Task: estimate the HSE06 hybrid DFT result for the (11-20) Cd<sub>3</sub>ZnS<sub>3</sub>Te surface (space group R3m, #160) (8.3 Å film).
Answer: calculated minimum direct band gap 2.687 eV

Task: estimate the r2SCAN meta-GGA result for the (010) SrCa<sub>5</sub>Se<sub>6</sub> surface (space group C2/m, #12) (18.9 Å film).
Answer: calculated minimum direct band gap 2.117 eV

Task: estimate the HSE06+D3(BJ) result for a sheet of Hf2ZrTi2S10 (space group C2/m) (1 layer).
Answer: calculated minimum direct band gap 1.416 eV

Q: What does DFT (PBEsol) give for the (100) CaHfV<sub>2</sub>O<sub>8</sub> surface (space group I-4m2, #119) (7.0 Å film)?
A: The calculated minimum direct band gap is 2.873 eV.

Q: What does HSEsol give for AgCrO<sub>3</sub>F (space group C2/m, #12)?
A: The calculated minimum direct band gap is 3.259 eV.

Q: What does HSE06 hybrid DFT give for Al2GeO5 (space group Cmcm)?
A: The calculated minimum direct band gap is 6.109 eV.

Q: What does r2SCAN meta-GGA give for the (010) GaAl<sub>2</sub>AsSb<sub>2</sub> surface (space group Cm, #8) (8.5 Å film)?
A: The calculated minimum direct band gap is 1.237 eV.

Q: What does HSEsol give for the (11-20) TlO<sub>3</sub>Cl surface (space group R3m, #160) (8.9 Å film)?
A: The calculated minimum direct band gap is 5.444 eV.